Compound	Symmetry	System	Theory	Single-axis r.m.s. atomic displacement √⟨u²⟩ of Be at T = 298 K (r2SCAN meta-GGA) [Å]
BeGaIr2	#225	element: Be	r2SCAN, harmonic	0.095